Calculated properties

orthorhombic Ga4AlP4As (Imm2, orthorhombic)
functional: PBE+D3(BJ)
remark: doubtful: it includes the strain energy of another functional's geometry
E_f: -0.44 eV atom⁻¹

Fe2SeS, free-standing 2D crystal
functional: WC
remark: doubtful
E_f: -0.43 eV atom⁻¹

cubic Zn4SeS3 (P-43m, cubic)
functional: DFT-PBEsol
E_f: -0.77 eV atom⁻¹

orthorhombic Nb3CN2 (Immm, orthorhombic)
functional: PET-OMAD-S (machine-learned potential)
E_f: -1.05 eV atom⁻¹

monoclinic SnBiSbTe4 (C2/m, monoclinic)
functional: DFT-PBEsol
E_f: -0.08 eV atom⁻¹

wurtzite ZnTe (P63mc)
functional: DFT-PBE
E_f: -0.46 eV atom⁻¹
expt.: ZnTe (zincblende (B3), F-43m): formation enthalpy -120 kJ/mol (298 K)

trigonal Cd2ZnTe3 (P3m1, trigonal)
functional: PBE+D3(BJ)
remark: doubtful: it includes the strain energy of another functional's geometry
E_f: -0.34 eV atom⁻¹

trigonal Sn2Ge2S7Se (P3m1, trigonal)
functional: PET-OMAD-S+D3(BJ) (machine-learned potential)
E_f: -0.45 eV atom⁻¹

tetragonal Rb2Tl2BrCl5 (I4mm, tetragonal)
functional: DFT-PBEsol
E_f: -1.28 eV atom⁻¹

rock salt tantalum carbide
functional: DFT-r2SCAN
remark: doubtful: it includes the strain energy of another functional's geometry
E_f: -0.71 eV atom⁻¹
expt.: formation enthalpy -143.09 kJ/mol, or -0.74153 eV/atom (298 K)

orthorhombic FeCo3PtNi3 (Pmm2, orthorhombic)
functional: DFT (LDA)
remark: doubtful: it includes the strain energy of another functional's geometry
E_f: -0.01 eV atom⁻¹

B4P3N (P-43m)
functional: PET-MAD-S 1.6 (machine-learned potential)
E_f: -0.34 eV atom⁻¹

monoclinic YScGa4N6 (Cm, monoclinic)
functional: SevenNet-l3i5 (machine-learned potential)
E_f: -0.84 eV atom⁻¹

MgCdCr4Se8 (F-43m)
functional: DFT-PBEsol
E_f: -0.59 eV atom⁻¹

Mg2SnO4 (Pbam)
functional: DFT-PBE
E_f: -2.21 eV atom⁻¹

Cd5ZnP2BiAs (Amm2)
functional: PET-OMat-S (machine-learned potential)
E_f: 0.02 eV atom⁻¹